Q: What does DFT-LDA give for the cadmium mercury zinc telluride CdHg2Zn3Te6 [P3m1]?
A: The calculated HOMO-LUMO gap is 0.026 eV.